Computed values

We ran B3LYP-D4/C-PCM on the first transition state for Ga-As bond breaking in aqueous etching of GaAs (cluster model Ga(OH)2(H2O)-AsH2, H2O attack assisted by NH3) (3 further explicit waters, etchant at 1 mol/L, hydrolysis; at this point: H transfer) and found that its d(Ga–As) for the bond to the leaving group is 2.450 Å and its absolute value of the imaginary frequency is 310 cm-1. We ran optB88-vdW//r2SCAN+rVV10 on the reaction O-[C5H13O2Si]* + Ru(EtCp)2 → O-Ru(EtCp)* + [C5H13O2Si]EtCp (Ru(EtCp)2 = bis(ethylcyclopentadienyl)ruthenium) at a full inhibitor layer of trimethoxy(propyl)silane (bound by Si(nPr)(OMe)3 + H* → SiC5H13O2* + CH4O; 1.6 per nm²) on amorphous Ta2O5 with 4.7 OH/nm² (supercell area of 1.27 nm²) (remark: not checked against measurements; one patch of a glass that a learned potential made; the slab has a lower form) and found that its ΔE_rxn (separated reactants → separated products) is 4.01 eV. When the reaction H* + H* → H2(g) (recombinative desorption) at two neighbouring top atoms (Ga-H and Ga-H) on H-covered GaN(0001), strained by +1.5% in its plane (fractional H surface coverage 0.75, slab supercell with 1.08 nm² surface area per side) is calculated with HSE06-D3(BJ)//r2SCAN+rVV10 (remark: not checked against measurements), the energy of reaction to the separated products is 2.54 eV, the energy of reaction to the adsorbed products (desorption not included) is 2.31 eV and the energy needed to release the adsorbed product into the gas phase is 0.23 eV. We ran PBEsol ΔSCF on r2SCAN+rVV10 geometries on a surface O atom (bonded to 2 Ir, and to Ta of the adsorbate; 0.5 Å above the adsorbate-free surface's top heavy atom) beside reacted Ta(NMe2)5 (split into C10H28N5Ta (on Ir and O) and 2 × H (on Ir)) on (2×2)-O_fcc/Ir(111) at θ_O = 0.25 (adsorbed at an areal density of 0.98/nm²) (remark: its lab check passed, but had no case like this; other products may be lower) and found that its EB(O 1s) (EF = 0, calibrated to one experimental line) is 529.94 eV. When H interstitial near the amorphous Al2O3/amorphous SiO2 interface (3.6 Å inside a-SiO2 from interface 2, coordinated by 1 O (q = +1) or 1 Si (q = -1)) is calculated with r2SCAN meta-GGA (remark: one site in one model; a metastable level in HSE06; a lower state of another sort isn't counted; the same calculation in HSE06 missed its lab check), the defect level (+1/0) above EV of a-Al2O3 is 4.01 eV and the defect level (0/-1) above EV of a-Al2O3 is 2.35 eV. We ran ωB97M-V//ωB97X-D3(BJ) on the gas-phase ion-pair formation e⁻ + AgCl(CNMe) → Ag(CNMe)⁺ + Cl⁻ + e⁻ (CNMe: methyl isocyanide) (remark: not checked against measurements) and found that its 0 K thermochemical threshold energy is 6.27 eV. We ran HSE06 on r2SCAN+rVV10 geometries on tetragonal (P42/nmc) Hf0.5Zr0.5O2 with Ga on 12.5% of the cation sites and compensating vacancies on 3.12% of the O sites (stress-free, one quasi-random Hf14Zr14Ga4O62 cell) (remark: not checked against measurements; the tetragonal cell is distorted, and is tetragonal only on average) and found that its highest occupied electronic level measured from that of the polar Pca2_1 structure, with energies lined up at the anions is 0.01 eV and its conduction band minimum relative to that of the polar Pca21 phase (aligned at the anions) is -0.03 eV. We ran HSE06 hybrid DFT on Ba replacing Hf in monoclinic hafnium oxide (P21/c) (remark: a charge may not be stable; the host's gap may be too narrow) and found that its E(0/−) - E_VBM is 1.21 eV and its E_CBM - E(0/−) is 4.47 eV.